First-principles data

At the r2SCAN level, rhombohedral cesium dichloroiodide (R-3m) shows a highest Γ-point phonon frequency of the simulation cell of 262.0 cm-1.

At the PET-OMAD-S (machine-learned potential) level, orthorhombic Cu2 Nb2 V1 (Fmmm) shows a highest Γ-point phonon frequency of the simulation cell of 281.3 cm-1.

According to r2SCAN, triclinic Cd1 P2 Sb2 Zn1 (P1) has a highest Γ-point phonon frequency of the simulation cell of 417.9 cm-1 and a mixing energy relative to CdSbP and ZnSbP in the C2 structure of 2.683 meV/atom.

At the MACE-MPA-0+D3(BJ) (machine-learned potential) level, monoclinic S3 Se1 Ti1 Zr1 (Pm) shows a highest Γ-point phonon frequency of the simulation cell of 335.3 cm-1.

At the HSE06 level, monoclinic Ge3 Mn2 Pd2 Si1 Sr2 (C2) (remark: doubtful) shows a highest Γ-point phonon frequency of the simulation cell of 293.2 cm-1 and a mixing energy relative to SrPdMnGe2 and SrPdMnSi2 in the I-4m2 structure of -0.975 meV/atom.

At the PBEsol level, orthorhombic As1 Ga3 In1 Sb3 (Pmm2) shows a highest Γ-point phonon frequency of the simulation cell of 235.7 cm-1 and a mixing energy relative to InGa3As4 and InGa3Sb4 in the Pmm2 structure of 22.35 meV/atom.

According to HSE06, rhombohedral I6 Rb1 Sr2 Tl1 (R3) has a highest Γ-point phonon frequency of the simulation cell of 115.4 cm-1.

According to HSE06, cubic perovskite barium titanate has a highest Γ-point phonon frequency of the simulation cell of 771.3 cm-1.

According to HSE06+D3, orthorhombic H1 S2 Y1 (Pmn2_1) has a highest Γ-point phonon frequency of the simulation cell of 2677 cm-1.

According to r2SCAN, orthorhombic ordered Sn0.25Ge0.75C (Amm2) has a highest Γ-point phonon frequency of the simulation cell of 804.4 cm-1 and a mixing energy relative to GeC and SnC in the P42/mnm structure of 53.42 meV/atom.

According to HSE06, cubic Co4 Nb3 Si4 Ta1 (P-43m) has a highest Γ-point phonon frequency of the simulation cell of 395.1 cm-1 and a mixing energy relative to NbCoSi and TaCoSi in the F-43m structure of -0.255 meV/atom.

According to MACE-MPA-0 (machine-learned potential), triclinic Hg2 Mn1 S2 Se2 Zn1 (P1) (+1.5% isotropic strain within the (001) plane) has a highest Γ-point phonon frequency of the simulation cell of 256.9 cm-1, an E_strain of 2.781 meV/atom and an average in-plane stress (tensile positive) of 1.143 GPa.

At the r2SCAN level, rhombohedral Al2 Ca3 Se6 (R3) shows a highest Γ-point phonon frequency of the simulation cell of 413.7 cm-1.

At the r2SCAN level, monoclinic Br3 Ca1 I1 K2 (Cm) shows a highest Γ-point phonon frequency of the simulation cell of 200.0 cm-1 and a mixing energy relative to K2CaBr4 and K2CaI4 in the C2/m structure of -2.988 meV/atom.

According to PET-OMAD-S (machine-learned potential), hexagonal niobium monoselenide (P-6m2) has a highest Γ-point phonon frequency of the simulation cell of 259.6 cm-1.

At the PBEsol level, rhombohedral Na1 Sc1 Se2 (R3m) shows a highest Γ-point phonon frequency of the simulation cell of 290.6 cm-1.

According to r2SCAN, half-Heusler lanthanum platinum bismuthide (F-43m) has a highest Γ-point phonon frequency of the simulation cell of 148.3 cm-1.

According to HSE06, triclinic Bi1 Br5 Cl1 In1 Rb2 (P1) has a highest Γ-point phonon frequency of the simulation cell of 185.0 cm-1 and a mixing energy relative to Rb2InBiCl6 and Rb2InBiBr6 in the R3 structure of 0.337 meV/atom.

According to PBEsol, Mg2TeSe (Pmc21) has a highest Γ-point phonon frequency of the simulation cell of 293.8 cm-1 and a mixing energy relative to MgTe and MgSe in the P63mc structure of 10.47 meV/atom.

According to PET-OMat-S (machine-learned potential), Zr3N (P6322) has a highest Γ-point phonon frequency of the simulation cell of 498.1 cm-1.

According to B3LYP+SOC, rhombohedral Ba1 F6 Fr2 Pb1 (R3) has a highest Γ-point phonon frequency of the simulation cell of 379.7 cm-1 and a mixing energy relative to FrPbF3 and FrBaF3 in the R3c structure of 4.183 meV/atom.

At the HSE06+D3 level, trigonal Al4 Cl4 S1 Se3 (P3m1) shows a highest Γ-point phonon frequency of the simulation cell of 580.5 cm-1 and a mixing energy relative to AlSCl and AlSeCl in the P3m1 structure of 1.968 meV/atom.

According to PBEsol+SOC, Be2SiGeP3Sb (P1) has a highest Γ-point phonon frequency of the simulation cell of 596.8 cm-1 and a mixing energy relative to Be2Ge2P3Sb and Be2Si2P3Sb in the C2 structure of 0.314 meV/atom.

At the rev-vdW-DF2 level, WO3 (P4/nmm) (-2.4% biaxial strain in the (100) plane) shows a highest Γ-point phonon frequency of the simulation cell of 1072 cm-1, an E_strain of 13.56 meV/atom and an average in-plane stress (tensile positive) of -6.767 GPa.

At the HSE06 level, rhombohedral Au3 Bi2 Cs1 K1 Na1 (R3m) shows a highest Γ-point phonon frequency of the simulation cell of 159.8 cm-1 and a mixing energy relative to CsNa2Au3Bi2 and CsK2Au3Bi2 in the R-3m structure of 11.17 meV/atom.

According to HSE06+D3, monoclinic C2 O3 Sb1 (C2/m) has a highest Γ-point phonon frequency of the simulation cell of 1888 cm-1.

According to HSE06, cubic Ba2 O6 Ta1 Tl1 (Fm-3m) has a highest Γ-point phonon frequency of the simulation cell of 823.4 cm-1.

According to PBEsol, alpha-BaZrP2O8 (C2/m) has a highest Γ-point phonon frequency of the simulation cell of 1168 cm-1.

At the HSE06 level, monoclinic Ag2 Ga1 Ge1 In1 O6 (C2) shows a highest Γ-point phonon frequency of the simulation cell of 661.4 cm-1 and a mixing energy relative to Ag2In2GeO6 and Ag2Ga2GeO6 in the C2/m structure of 14.52 meV/atom.

At the PET-OMAD-S (machine-learned potential) level, orthorhombic Au1 Cu4 In3 (Pmm2) shows a highest Γ-point phonon frequency of the simulation cell of 256.9 cm-1.

At the SevenNet-l3i5 (machine-learned potential) level, rhombohedral Co3 Cu1 Mn1 Zr1 (R3m) shows a highest Γ-point phonon frequency of the simulation cell of 312.9 cm-1 and a mixing energy relative to ZrCo4Cu and ZrMn4Cu in the F-43m structure of 3.483 meV/atom.

According to PET-MAD-S 1.6 (machine-learned potential), tetragonal Cd2 Y1 Zr1 (P4/mmm) has a highest Γ-point phonon frequency of the simulation cell of 166.6 cm-1.